DFT results

BiSb3SeTe5 [Cm] was studied in DFT-LDA, where its calculated highest occupied to lowest unoccupied eigenvalue gap equals 0.069 eV. AsGaIn₂P₂(1 0 0) surface [Imm2, orthorhombic] (t_film = 8.3 Å) was studied in MACE-MPA-0+D3(BJ) (machine-learned potential), where its surface formation energy equals 0.76 J/m2. CSiSn(11-20) surface [P3m1, trigonal] (t_film = 3.6 Å) was studied in SevenNet-0 (machine-learned potential), where its surface formation energy equals 1.04 J/m2. Au substituting for Pd in kotulskite (PdTe) [P63/mmc] (1 in 16) was studied in WC (remark: doubtful: it includes the strain energy of another functional's geometry), where its substitution energy E_sub equals 0.97 eV. Within PBE0@PBE, θ-Al₂O₃ [C2/m, monoclinic] is found to have a calculated band gap of 7.00 eV. In the lab, it shows a band gap of 7.4 eV (θ). Within GGA-PBE, CdMgTe₃Zn(11-20) surface [P3m1, trigonal] (t_film = 6.8 Å) is found to have an E_vac − E_VBM of 5.43 eV. Ta3Nb3C2N4 [Cm] was studied in PET-OMat-S (machine-learned potential), where its V/N equals 11.8 Å³ per atom. A neutral B-on-As antisite in B6As [R-3m] (28-atom cell, As-rich) was studied in GGA-PBE, where its formation energy E_f equals 3.92 eV. Within GGA-PBE, Si₆Ti₂W(1 0 0) surface [C2/m, monoclinic] (t_film = 8.1 Å) (remark: doubtful: it includes the strain energy of another functional's geometry) is found to have a surface formation energy of 1.73 J/m2. The (100) surface of NiCu2 [C2/m] (15.2 Å film) was studied in DFT-LDA, where its mean density of states in a window of roughly ±0.2 eV centred on E_F equals 0.868 states/eV per atom. MgPbSeTe [R3m] was studied in GGA-PBE, where its wavenumber of the lowest-lying optical phonon at the Brillouin zone centre (negative if imaginary) equals 57.17 cm^-1. Within WC, the point defect In_Si in BeSiZr [P6₃/mmc, hexagonal] (1 in every 8 substituted) is found to have a substitution energy E_sub of 2.11 eV.